DFT results

hexagonal Ca1 O3 Pd1 in P6_322, #182 was studied in RPA@r2SCAN, where its formation enthalpy equals -1.6 eV per atom.

monoclinic B1 C1 Ga2 La6 in Cm, #8 was studied in PBEsol, where its volume equals 26 Å^3/atom.